WFeNi14 in No. 123 by r2SCAN with spin–orbit coupling => orbital moment per W atom (M ∥ c) 0.033 μ_B, orbital moment per Fe atom (M ∥ c) 0.054 μ_B, μ_orb of W (spins ∥ a) 0.019 μ_B, μ_orb of Fe (spins ∥ a) 0.054 μ_B
MnNi6Pt5 in Cmmm by r2SCAN with spin–orbit coupling => μ_orb of Mn (spins ∥ b) 0.026 μ_B, orbital moment per Mn atom (M ∥ c) 0.039 μ_B
MgFe6Ge6 in No. 191 by r2SCAN with spin–orbit coupling => orbital moment per Fe atom (M ∥ c) 0.055 μ_B, μ_orb of Fe (spins ∥ a) 0.055 μ_B
GdHSe in No. 187 by r2SCAN with spin–orbit coupling => μ_orb of Gd (spins ∥ a) 0.012 μ_B, orbital moment per Gd atom (M ∥ c) 0.013 μ_B
Ti2CrNiIr2Al2 in No. 115 by r2SCAN with spin–orbit coupling => orbital moment per Ti atom (M ∥ c) -0.014 μ_B, orbital moment per Cr atom (M ∥ c) 0.044 μ_B, orbital moment per Ni atom (M ∥ c) 0.026 μ_B, μ_orb of Cr (spins ∥ a) 0.046 μ_B, μ_orb of Ni (spins ∥ a) 0.027 μ_B
RbMgVCl6 in No. 5 by r2SCAN with spin–orbit coupling => m_orb(V) for M ∥ [−0.17 0 1] -0.035 μ_B
CrCoIr2 in No. 63 by r2SCAN with spin–orbit coupling => orbital moment per Ir atom (M ∥ c) 0.112 μ_B, μ_orb of Ir (spins ∥ b) 0.115 μ_B
AgCrSe2 (silver chromium diselenide) in No. 194 by r2SCAN with spin–orbit coupling => orbital moment per Cr atom (M ∥ c) 0.010 μ_B, orbital moment per Se atom (M ∥ c) 0.006 μ_B, μ_orb of Cr (spins ∥ a) -0.009 μ_B
Fe2Ge in No. 139 by r2SCAN with spin–orbit coupling => orbital moment per Fe atom (M ∥ c) 0.057 μ_B, μ_orb of Fe (spins ∥ a) 0.055 μ_B
Mn2CuGa4 in No. 139 by r2SCAN with spin–orbit coupling => orbital moment per Mn atom (M ∥ c) 0.012 μ_B, μ_orb of Mn (spins ∥ a) 0.014 μ_B
K2LiCrCl6 in P-3m1 by r2SCAN with spin–orbit coupling => Cr orbital magnetic moment (spin quantization axis along [110]) -0.015 μ_B, Cr orbital magnetic moment (spin quantization axis along [1 −1 0]) -0.015 μ_B
Rb2LiFeF6 in Fm-3m by r2SCAN with spin–orbit coupling => orbital moment per Fe atom (M ∥ c) 0.012 μ_B, μ_orb of Fe (spins ∥ a) 0.012 μ_B
MnSn2 in I4/mcm by r2SCAN with spin–orbit coupling => orbital moment per Mn atom (M ∥ c) 0.020 μ_B, μ_orb of Mn (spins ∥ a) 0.024 μ_B
NiPt8 in No. 139 by r2SCAN with spin–orbit coupling => μ_orb of Ni (spins ∥ a) 0.008 μ_B, m_orb(Ni) for M ∥ [0 1 −0.45] 0.014 μ_B
Hf2FeCoIr2Al2 in P-4m2 by r2SCAN with spin–orbit coupling => orbital moment per Co atom (M ∥ c) 0.038 μ_B, μ_orb of Co (spins ∥ a) 0.037 μ_B
FeRh3Pt12 in No. 123 by r2SCAN with spin–orbit coupling => orbital moment per Fe atom (M ∥ c) 0.088 μ_B, Fe orbital magnetic moment (spin quantization axis along [110]) 0.088 μ_B
Ti3Fe2Rh in No. 123 by r2SCAN with spin–orbit coupling => orbital moment per Fe atom (M ∥ c) 0.026 μ_B, μ_orb of Fe (spins ∥ a) 0.025 μ_B, μ_orb of Rh (spins ∥ a) 0.013 μ_B
MnCoAs2 in P-3m1 by r2SCAN with spin–orbit coupling => orbital moment per Mn atom (M ∥ c) 0.013 μ_B, orbital moment per Co atom (M ∥ c) 0.025 μ_B, orbital moment per As atom (M ∥ c) 0.004 μ_B, Mn orbital magnetic moment (spin quantization axis along [1 −1 0]) 0.023 μ_B, Co orbital magnetic moment (spin quantization axis along [1 −1 0]) 0.039 μ_B, As orbital magnetic moment (spin quantization axis along [1 −1 0]) 0.002 μ_B
La2CrGa6 in Fm-3m by r2SCAN with spin–orbit coupling => Cr orbital magnetic moment (spin quantization axis along [1 1 −1]) -0.017 μ_B
NbCoPt2 in No. 59 by r2SCAN with spin–orbit coupling => μ_orb of Nb (spins ∥ b) -0.002 μ_B, μ_orb of Pt (spins ∥ b) 0.017 μ_B, orbital moment per Nb atom (M ∥ c) -0.018 μ_B, orbital moment per Pt atom (M ∥ c) 0.016 μ_B
YBi2FeO6 in No. 146 by r2SCAN with spin–orbit coupling => m_orb(Fe) for M ∥ [−0.18 −0.21 1] 0.015 μ_B, m_orb(Fe) for M ∥ [−0.17 1 0.02] 0.016 μ_B
MnGa2S4 (manganese thiogallate) in No. 111 by r2SCAN with spin–orbit coupling => orbital moment per Mn atom (M ∥ c) 0.003 μ_B, μ_orb of Mn (spins ∥ a) 0.006 μ_B
Fe5Ir4 in No. 139 by r2SCAN with spin–orbit coupling => orbital moment per Ir atom (M ∥ c) 0.018 μ_B, μ_orb of Ir (spins ∥ a) -0.008 μ_B
orthorhombic cobalt ditelluride by r2SCAN with spin–orbit coupling => μ_orb of Te (spins ∥ a) 0.020 μ_B, μ_orb of Te (spins ∥ b) 0.016 μ_B